Computed values

## HfPt2SSe5 in Cm, sheet, 1 layer
LDA results
theoretical band gap: 0.60 eV

## NaYbS₂ (112̄0) surface in R3̄m, film 3.9 angstroms in thickness
HSEsol results
remark: 4f levels left out
electron affinity: 2.48 eV

## InGaSeTe in Cm
PET-MAD-S 1.6+D3(BJ) (machine-learned potential) results
formation energy: -0.53 eV per atom

## ordered Sn₀.₂₅Si₀.₇₅ (100) surface in P2/m, 22.8 Å thick hydrogen-passivated film
PBEsol results
surface energy relative to the bulk and H2 molecules: 0.262 J/m²

## CrS2 in I-42d
PET-OMat-S (machine-learned potential) results
volume: 24.0 Å³ per atom

## GeSb₂Te₄ in R3m, neutral Sb vacancy (site 2 of 2), calculated in a cell of 28 atoms
rev-vdW-DF2 results
mean outward shift of the defect site's first shell of neighbours: -0.055 Å
largest shift of a host atom: 0.402 Å

## ordered Hf₀.₂₅Zr₀.₂₅Ti₀.₅Si₂ in C222, neutral antisite Zr on the Si sublattice (next to 2 Hf, 5 Si, 2 Ti and 1 Zr), 36-atom cell, chemical potentials of the pure elements
AM05 results
remark: doubtful: it includes the strain energy of another functional's geometry
formation energy: 1.57 eV

## ordered Ge₀.₂₅Si₀.₇₅O₂ in C2, Sb dopant on a Si site (site 1 of 2), 1/12 substitution
PBEsol results
theoretical widest gap near the Fermi level: 2.204 eV
theoretical gap between filled and empty levels: 0.628 eV

## ordered CdHg₂SnTe₃.₅S₀.₅ in I4/mmm
SevenNet-l3i5 (machine-learned potential) results
bulk modulus: 46 GPa

## Al₂O₃ (112̄0) surface in R3̄, film 4.8 angstroms in thickness
PBEsol results
surface energy: 1.63 J/m²
measured: Al2O3 (phase not stated): mean surface energy 0.9 J/m²

## Mg₆ZnO₇ in C2/m, neutral antisite Zn on the Mg sublattice (site 2 of 3), calculated in a cell of 42 atoms
HSE06 results
theoretical widest gap near the Fermi level: 5.349 eV
theoretical gap between filled and empty levels: 5.349 eV

## θ-Al2Cu in I4/mcm, (100) surface, 6.1 Å film
PBE results
remark: doubtful: the k-mesh, or the interpolation on it, may be too coarse
shortest distance between two atoms: 2.420 Å